Calculated properties

compound & system & method & lowest ω_opt(Γ) (< 0 if imaginary) [cm⁻¹] \\
\hline
fluorite-type In2Pt & +1.2% (111) biaxial strain & PBEsol & 132.9 \\